According to PBE, SiC (silicon carbide) (Imm2) (ε_biaxial = +2.25%, strain plane (110)) has a calculated largest energy gap near the Fermi level of 1.215 eV and a calculated HOMO-LUMO energy gap ΔE_HL of 1.215 eV. When unstrained SiC (6H, P63mc) is measured, the band gap is 3.03 eV. At the r2SCAN level, a nanosheet of ScSbSe2Te (R3m) (1-layer) (remark: doubtful) shows an electron affinity χ of 5.09 eV. At the vdW-DF-cx level, a monoclinic zirconia(010) slab (10.5 Å thick) shows an electron affinity χ of 1.23 eV. In the lab, ZrO2 (phase not stated) shows an electron affinity of 2.5 eV. According to MACE-MPA-0 (machine-learned potential), the (001) surface of SrPtIn2 (Cmcm) (4.0 Å film) has a surface energy σ of 0.75 J m-2. According to LDA, a nanosheet of SnTiHf2S8 (Cm) (2-layer-thick film) (remark: doubtful) has an E_vac − E_VBM of 6.32 eV. At the LDA level, a sheet of ZrTe5 (Cmcm) (3 layers) (remark: doubtful) shows a cleaving energy of 0.15 J m-2. According to r2SCAN, the (110) surface of ZrTi2N3 (I4/mmm) (4.4 Å film) (remark: doubtful: it includes the strain energy of another functional's geometry) has a surface energy σ of 1.44 J m-2. According to PBE, a thin (110)-oriented layer of SnAuLu (thickness: approx. 7 Å) has a cell parameter a of 4.710 angstrom, a lattice constant b of 6.660 angstrom, an average nearest-neighbour interatomic distance of 2.869 angstrom and a vertical distance between the top and bottom atoms of 5.199 angstrom.